When a (110) film of MgCo3Al2 (thickness ~8 Å, Ga replacing the outermost Al atoms) is calculated with HSE (remark: doubtful), the work function φ is 4.01 eV.
When the (100) surface of YRh2As2 (space group P4/nmm) (film 8.3 angstroms in thickness) is calculated with r2SCAN+SOC, the work function φ is 4.18 eV.
We ran GGA-PBEsol on the (0001) surface of La3Co3Sb (space group P6_3/m) (film 6.4 angstroms in thickness) and found that its work function φ is 3.03 eV.
We ran r²SCAN on the (001) surface of Ta6W5Ru (space group Immm) (6.8 Å film) and found that its work function φ is 4.85 eV.
When a (10-10) film of Y3NiIn5 (about 13 Å thick (on the ordered crystal's own axes), with Ga for the outermost In) is calculated with HSE, the work function φ is 3.60 eV.
We ran rVV10 on a sheet of Zr3TaSe8 (space group C2/m) (1 layer) and found that its work function φ is 5.18 eV.
When the (100) surface of Sr2Pt4Si3 (space group I-4m2) (film 6.2 angstroms in thickness) is calculated with r²SCAN, the work function φ is 3.82 eV.
We ran HSE on the (100) surface of Sc2Ag3Ga2 (space group Cmmm) (film 10.3 angstroms in thickness) (remark: doubtful: the differences between the cells may be largely numerical noise or rounding) and found that its work function φ is 3.80 eV.
When the (010) surface of SrSb2 (space group P2_1/m) (film 8.7 angstroms in thickness) is calculated with HSE, the work function φ is 3.45 eV.
When the (11-20) surface of Hf2Ta2CN3 (space group P-3m1) (4.6 Å film) is calculated with r²SCAN, the work function φ is 4.04 eV.
We ran r2SCAN+SOC on the (100) surface of Rh2Pt (space group Pnma) (10.8 Å film) and found that its work function φ is 4.69 eV.
We ran HSE on the (10-11) surface of Ti6NO (space group P-31c) (film 8.0 angstroms in thickness) and found that its work function φ is 3.16 eV.